{"formula": "graphene-supported Mg_6 cluster", "case": "lowest-energy isomer identified, without surface reaction", "xc": "PBEsol", "remark": "the same calculation in r2SCAN+rVV10 missed its lab check; a larger cell may hold a lower, longer shape", "energy gain per atom on clustering of isolated adatoms (positive if clustering is favorable) [eV]": 0.52, "E_detach (one atom to an isolated adatom) [eV]": 0.62, "energy per atom above the bulk-metal reference [eV]": 1.14, "mean adsorption energy per atom relative to free atoms (positive = exothermic) [eV]": 0.58, "splitting energy into 4-atom + 2-atom adsorbed clusters [eV]": 1.20, "splitting energy into 3-atom + 3-atom adsorbed clusters [eV]": 1.78}
{"formula": "indium gallium oxide (amorphous, 1 In per 2 Ga)", "case": "Ga atom (neighbours O at 1.86, 1.86 and 1.88 Å; nearest metal Ga at 2.76 Å; 1.92 Å from the defect) with the most spin in its sphere at an O vacancy (charge +1; the missing O was bonded to 4 Ga; nearest metals Ga at 1.9 Å, Ga at 2.3 Å, Ga at 2.3 Å, Ga at 2.4 Å and Ga at 3.2 Å)", "xc": "HSE06 on r2SCAN geometries", "remark": "a learned potential made the glass; this form is never the stable one in HSE06", "N_s↑ − N_s↓ in the atom's PAW sphere [electrons]": 0.109, "spin-up minus spin-down p occupancy of the atom's PAW sphere [electrons]": 0.125, "l = 2 spin population in the atom's PAW augmentation sphere [electrons]": 0.011}
{"formula": "aqueous hydrolysis of the silicon model compound Si(OH)2F-SiH3 at the Si-Si bond", "case": "neat H₂O, associative path, 3 added explicit H₂O", "xc": "ωB97M-V/C-PCM//B3LYP-D4", "remark": "this method missed its lab check; the change with temperature is unreliable", "log10 of the reaction rate per bond in 1/s from the Eyring equation for pure water at 80 °C": -2.4, "log10 of the reaction rate per bond in 1/s from the Eyring equation for pure water at 160 °C": -1.1}
{"formula": "transfer of CH3CH(CH2)CH3 from adsorbed Al(CH3CH(CH2)CH3)Br to the Al-terminated γ-TiAl(110) surface to leave adsorbed AlBr", "xc": "harmonic transition-state theory on optB88-vdW//rev-vdW-DF2", "remark": "the same calculation in rev-vdW-DF2 missed its lab check on barriers", "log10(k_f/s⁻¹) at 200 °C": 7.8, "log10(k_f/s⁻¹) at 300 °C": 8.6, "log10(k_f/s⁻¹) at 400 °C": 9.1, "lg(k_rev/s⁻¹) at 300 °C, site-normalised, unit coverages": 11.4}
{"formula": "surface-bound CH3C(CH)C(CH2)CH2 on aluminum-terminated RuAl(100)", "xc": "rev-vdW-DF2", "minimum adsorbate–surface C–Al distance [Å]": 2.02, "longest carbon-carbon bond length in the adsorbate [Å]": 1.51}
{"formula": "SiH2(NEt2)2 adsorbed on Si(100)-(2×1), with one Cl on each dimer atom", "case": "0.42 intact molecules per nm²", "xc": "r2SCAN+rVV10", "shortest adsorbate-surface H(ads)···Cl(surf) contact (non-bonded) [Å]": 2.85}
{"formula": "self-trapped holes (a peroxide at charge +2) in amorphous In-Ga oxide (In:Ga = 1:1)", "case": "on atoms within a few Å of an O site at the top of the valence band, originally bonded to Ga at 1.88 Å, In at 2.06 Å, In at 2.08 Å", "xc": "HISS", "remark": "a learned potential made the glass; not checked against measurements, and a related check on crystals missed; a single hole may be bound too weakly; one site in one model", "(+2/+1) thermodynamic transition level below the conduction band edge [eV]": 2.12, "(+1/0) thermodynamic transition level below the conduction band edge [eV]": 2.33, "(+2/+1) thermodynamic transition level above the valence band edge [eV]": 1.45, "(+1/0) thermodynamic transition level above the valence band edge [eV]": 1.23}
{"formula": "gas-phase protolysis Si(CH3)3(N(CH3)2) + HCl → SiCl(CH3)2(N(CH3)2) + CH4", "xc": "r2SCAN-D4//ωB97X-D3(BJ)", "remark": "the same calculation in ωB97M-V missed its lab check on activation energies", "activation enthalpy at 298 K relative to the separated reactants on the singlet surface [kJ mol⁻¹]": 106.5}
{"formula": "gaseous GaHMe⁺", "case": "singlet, cation of: hydrido(methyl)gallium", "xc": "ωB97X-D3(BJ)", "centre-to-ligand Ga–H distance [Å]": 1.524, "interatomic distance d(Ga-C) [Å]": 1.900, "θ(C–Ga–H) [degrees]": 180}
{"formula": "gaseous Te(CF3)2⁺", "case": "doublet, cation of: bis(trifluoromethyl)tellurium", "xc": "ωB97X-D3(BJ)", "charge on the Te atom from Hirshfeld population analysis (HPA) [e]": 0.70, "Hirshfeld charge on each trifluoromethyl ligand [e]": 0.15, "net Hirshfeld spin population at the Te site": 0.95, "Hirshfeld spin population on each trifluoromethyl ligand": 0.02}
{"formula": "α-quartz SiO2(0001) with 9.7 nm⁻² geminal silanols, after Cl substitution of 6.3 nm⁻² OH", "case": "removal of one surface atom as SiCl4(g), 1.44 nm² slab cell", "xc": "rev-vdW-DF2//r2SCAN+rVV10", "remark": "not checked against measurements; an upper bound", "energy cost of removal at the easiest site found, with any ligands abstracted from the surface [eV]": 3.76}
{"formula": "indium gallium oxide (amorphous, 2 In per 1 Ga)", "case": "O atom (bonded to 2 In and 1 Ga; 3.61 Å from the defect) at interstitial H (charge -1; as H on metal; nearest metals Ga at 1.8 Å, In at 1.8 Å, In at 2.9 Å, Ga at 3.0 Å and Ga at 3.3 Å)", "xc": "LAK on r2SCAN geometries", "remark": "such values missed their lab check; a learned potential made the glass; usually not the lowest form at this charge", "C_Q(¹⁷O) [MHz]": 4.30}